SiCl on Ru(0001) with 15.7 preadsorbed Si atoms per nm², surface cell area 1.02 nm² by rev-vdW-DF2 (remark: the layer is metastable) -> net Bader charge on the adsorbate 0.13 e, work function change on adsorption -0.16 eV, highest harmonic wavenumber of the adsorbate 565 cm-1